Simulation summary

An H atom (neighbours Ga at 1.59 Å (which has 4 O); nearest O at 2.83 and 2.85 Å) at an O vacancy holding one H (charge 0; as H on metal; the missing O was bonded to 2 Ga and 1 Zn; nearest metals Ga at 1.8 Å, Ga at 2.0 Å, Zn at 2.3 Å, In at 3.4 Å and In at 3.9 Å) in reduced-density amorphous InGaZnO₄ (ρ = 5.24 g cm⁻³) was studied in HSE06 on r2SCAN geometries (remark: not checked against measurements; a learned potential made the glass; it may ionize in a larger cell; this form is never the stable one in HSE06), where its ¹H a_iso equals 58.7 MHz, its ¹H hyperfine coupling tensor principal component (smallest in magnitude) equals 51.5 MHz, its principal value of A(¹H) with the second-largest magnitude equals 53.4 MHz and its largest-magnitude principal value of the ¹H hyperfine tensor equals 71.2 MHz.